Calculations on HfWRe2N6 [Cmcm] with r2SCAN yield a lattice thermal conductivity along the most conductive direction at 300 K (BTE, r2SCAN) of 45.86 W/m·K.